We ran DFT (r2SCAN) on an In atom (bonded to 6 O; 3.77 Å from the defect) at an O vacancy holding one H (charge +1; as H on metal; the missing O was bonded to 2 Ga and 1 Zn; nearest metals Ga at 1.8 Å, Ga at 2.0 Å, Zn at 2.7 Å, Zn at 2.9 Å and Zn at 3.2 Å) in melt-quenched amorphous InGaZnO$_{4}$ (quench rate 3 K/ps) (remark: such values missed their lab check, which had only other elements; a learned potential made the glass) and found that its ¹¹⁵In NMR quadrupolar coupling parameter C_Q is -200 MHz and its quadrupolar asymmetry is 0.67.
When an In atom (with a share of the trapped electrons; neighbours O at 2.07, 2.08 and 2.20 Å; nearest metal Zn at 3.06 Å; 2.7 Å from the defect) at interstitial H (charge -1; as a hydroxyl; nearest metals In at 2.6 Å, In at 2.6 Å, In at 2.6 Å, In at 2.7 Å and In at 3.4 Å) in amorphous oxide with a metal composition of In:Ga:Zn = 10:1:1 is calculated with LAK on r2SCAN geometries (remark: such values missed their lab check, which had only other elements; a learned potential made the glass; it may ionize in a larger cell; metals trap two of the electrons, and in HSE06 such forms are almost never as stable as charge +1), the ¹¹⁵In NMR quadrupolar coupling parameter C_Q is 234 MHz and the quadrupolar asymmetry is 0.44.
We ran LAK on r2SCAN geometries on an In atom (bonded to 5 O; 2.62 Å from the defect) at interstitial H (charge +1; as a hydroxyl; nearest metals Zn at 2.5 Å, In at 2.6 Å, Ga at 2.6 Å, In at 3.3 Å and Ga at 3.4 Å) in amorphous oxide with a metal composition of In:Ga:Zn = 4:2:3 (remark: such values missed their lab check, which had only other elements; a learned potential made the glass; includes a lasting rearrangement of the glass) and found that its ¹¹⁵In NMR quadrupolar coupling parameter C_Q is 211 MHz.
We ran HSE06 on r2SCAN geometries on an In atom (bonded to 5 O; to 6 O without the defect; 2.37 Å from the defect) at an O vacancy (charge 0; the missing O was bonded to 3 In and 1 Zn; nearest metals Zn at 1.5 Å, In at 2.0 Å, In at 2.4 Å, In at 2.7 Å and In at 3.4 Å) in amorphous oxide with a metal composition of In:Ga:Zn = 3:1:2 (remark: such values missed their lab check, which had only other elements; a learned potential made the glass; includes a lasting rearrangement of the glass) and found that its ¹¹⁵In NMR quadrupolar coupling parameter C_Q is 359 MHz.
We ran LAK on r2SCAN geometries on an In atom (bonded to 5 O; 2.15 Å from the defect) at an O vacancy (charge +2; the missing O was bonded to 2 In, 1 Ga and 1 Zn; nearest metals In at 2.1 Å, Zn at 2.4 Å, Ga at 2.4 Å, In at 2.7 Å and In at 3.5 Å) in amorphous In-Ga-Zn oxide (In:Ga:Zn = 2:1:1) (remark: such values missed their lab check, which had only other elements; a learned potential made the glass; the structure isn't a minimum in HSE06) and found that its ¹¹⁵In NMR quadrupolar coupling parameter C_Q is 132 MHz.
When an In atom (bonded to 5 O; 3.86 Å from the defect) at an O vacancy holding two H (charge +2; as one H on metal and a hydroxyl; the missing O was bonded to 3 In; nearest metals In at 1.8 Å, In at 2.5 Å, In at 2.7 Å, Zn at 3.3 Å and In at 3.5 Å) in amorphous oxide with a metal composition of In:Ga:Zn = 3:1:1 is calculated with DFT (r2SCAN) (remark: such values missed their lab check, which had only other elements; a learned potential made the glass; the sign means little, as η is near 1), the ¹¹⁵In NMR quadrupolar coupling parameter C_Q is 95 MHz and the quadrupolar asymmetry is 0.91.
When an In atom (bonded to 4 O and 1 H; to 4 O without the defect; 2.30 Å from the defect) at interstitial H (charge -1; as H on metal; nearest metals In at 1.8 Å, Ga at 2.1 Å, In at 2.3 Å, Ga at 3.3 Å and In at 3.4 Å) in In-Ga-O in the amorphous phase (In:Ga at. ratio 1:1) is calculated with LAK on r2SCAN geometries (remark: such values missed their lab check, which had only other elements; a learned potential made the glass; usually not the lowest form at this charge; the sign means little, as η is near 1), the ¹¹⁵In NMR quadrupolar coupling parameter C_Q is 224 MHz.
When an In atom (bonded to 5 O; 2.79 Å from the defect) at interstitial H (charge -1; as H on metal; nearest metals In at 1.8 Å, In at 2.2 Å, In at 2.8 Å, In at 3.4 Å and In at 3.5 Å) in am-In$_{2}$O$_{3}$ is calculated with DFT (r2SCAN) (remark: such values missed their lab check, which had only other elements; a learned potential made the glass; usually not the lowest form at this charge), the ¹¹⁵In NMR quadrupolar coupling parameter C_Q is 149 MHz and the quadrupolar asymmetry is 0.78.
When an In atom (bonded to 6 O; 3.50 Å from the defect) at interstitial H (charge -1; as H on metal; nearest metals Ga at 1.8 Å, In at 1.9 Å, Ga at 2.8 Å, In at 3.1 Å and In at 3.3 Å) in amorphous In-Ga-Zn oxide (In:Ga:Zn = 2:2:1) is calculated with LAK on r2SCAN geometries (remark: such values missed their lab check, which had only other elements; a learned potential made the glass; usually not the lowest form at this charge), the ¹¹⁵In NMR quadrupolar coupling parameter C_Q is -183 MHz.
When an In atom (bonded to 5 O; 2.65 Å from the defect) at interstitial H (charge -1; as a hydroxyl; nearest metals In at 2.6 Å, In at 2.6 Å, In at 3.2 Å, Ga at 3.2 Å and In at 3.3 Å) in In-Ga-O in the amorphous phase (In:Ga at. ratio 3:1) is calculated with DFT (r2SCAN) (remark: such values missed their lab check, which had only other elements; a learned potential made the glass; it may ionize in a larger cell; metals trap two of the electrons, and in HSE06 such forms are almost never as stable as charge +1), the ¹¹⁵In NMR quadrupolar coupling parameter C_Q is 177 MHz and the quadrupolar asymmetry is 0.66.
When an In atom (bonded to 6 O at 2.11 to 2.42 Å) in amorphous oxide with a metal composition of In:Ga:Zn = 1:1:4 (defect-free, quenched sample 1) is calculated with LAK on r2SCAN geometries (remark: such values missed their lab check, which had only other elements; a learned potential made the glass; the sign means little, as η is near 1), the ¹¹⁵In NMR quadrupolar coupling parameter C_Q is -229 MHz.